Simulation summary

With DFT (r2SCAN), we obtain for K₂Cd(SeO₄)₂·2H₂O [P1̄] a hole mass (at 9° from the normal to the ab plane) of 4.5 m_e, a hole mass (at 11° from a) of 7.0 m_e and a hole mass (at 12° from the normal to the ac plane) of 20 m_e.
Calculations on LiTl₃V₂Cl₉ [C2/m] with r²SCAN+U yield a nearest neighbours (V–Cl) of 2.38 Å, a nearest neighbours (Li–Cl) of 2.52 Å and a nearest neighbours (Tl–Cl) of 3.37 Å.
Calculations on Zr₄InC₃ [P6₃/mmc] with DFT (r2SCAN) yield a mean Bader basin volume (Zr) of 13.0 Å³, a mean Bader basin volume (In) of 29.4 Å³ and a mean Bader basin volume (C) of 14.9 Å³.
With DFT (r2SCAN), we obtain for Ti₄C₂As [Cmcm] a resistivity times mean free path along worst axis of 37.7 ×10⁻¹⁶ Ω m².